Calculated properties

Task: estimate the r2SCAN+rVV10//rev-vdW-DF2 result for the reaction Ru(dmbd)* → Ru(CH3C(CH)C(CH2)CH3)* + H* on Ru(10-11) (dmbd: 2,3-dimethylbutadiene) (remark: this method puts whole depositions too far uphill).
Answer: reaction energy E_rxn, non-interacting separate adsorbates -0.45 eV

Task: estimate the RPBE//rev-vdW-DF2 result for the H-transfer step from adsorbed CH3C(O)CC(CH2)O to the Ir(211) surface, CH3C(O)CC(CH2)O* → CH3C(O)CC(CH)O* + H* (remark: not checked against measurements).
Answer: reaction energy E_rxn, non-interacting separate adsorbates -0.13 eV

Task: estimate the rev-vdW-DF2 result for the reaction SiIOC(CH3)(CHC(CH3)(O))* → SiOC(CH3)(CHC(CH3)(O))* + I* on Si-terminated NiSi2(111) (remark: not checked against measurements).
Answer: reaction energy E_rxn, non-interacting separate adsorbates -0.05 eV

Q: What does rev-vdW-DF2//r2SCAN+rVV10 give for the reaction [C2H3O2]* + MoO2Cl2 → Cl* + [C2H3O2]MoO2Cl* at a full inhibitor layer of acetic acid (bound by AcOH → C2H3O2* + ½ H2; 5.6 per nm²) on clean TiN(100) (1.78 nm² surface unit cell) (remark: not checked against measurements; in the adsorbed product the ligand only bridges to the surface)?
A: The reaction energy with the products still adsorbed, referenced to the separated reactants is 0.20 eV.

Task: estimate the optB88-vdW//rev-vdW-DF2 result for the reaction Mo(C2H5)Cp2Cl* + H* → MoCp2Cl* + C2H6* on Mo(110) (remark: this method puts whole depositions too far uphill).
Answer: reaction energy E_rxn, non-interacting separate adsorbates 0.08 eV

Q: What does optB88-vdW//r2SCAN+rVV10 give for the reaction O-[C3H9Si]* + Hf(NMe2)4 → O-Hf(NMe2)3* + [C3H9Si]NMe2 (Hf(NMe2)4 = tetrakis(dimethylamido)hafnium) at a full inhibitor layer of (dimethylamino)trimethylsilane (bound by SiMe3(NMe2) + H* → SiC3H9* + C2H7N; 0.7 per nm²) on model SiOCH: methylated a-SiO2, 2.8 Si-CH3 nm⁻², 1.4 OH nm⁻² (1.45 nm² surface unit cell) (remark: not checked against measurements; one patch of a glass that a learned potential made; the slab may have a lower form)?
A: The reaction energy with the products still adsorbed, referenced to the separated reactants is -0.99 eV and the ΔE, separated reactants → separated products is -0.66 eV.

Q: What does optB88-vdW//rev-vdW-DF2 give for the reaction cyclo[CH(O)CH2CHCHCHCH]* → cyclo[CH(O)CHCHCHCHCH]* + H* on Rh(111) (remark: not checked against measurements)?
A: The reaction energy E_rxn, non-interacting separate adsorbates is -0.43 eV.

Task: estimate the rev-vdW-DF2//r2SCAN+rVV10 result for the reaction [C6H6N]* + HfCp2Cl2 → Cl* + [C6H6N]Hf(C5H5)2Cl (HfCp2Cl2 = dichlorobis(cyclopentadienyl)hafnium) at a full inhibitor layer of aniline (bound by aniline → C6H6N* + ½ H2; 5.4 per nm²), less one molecule per cell, on bare Cu(111) (1.48 nm² cell) (remark: not checked against measurements; a surface atom is drawn up, over an unknown barrier).
Answer: reaction energy with the products still adsorbed, referenced to the separated reactants 0.90 eV and ΔE, separated reactants → separated products 2.09 eV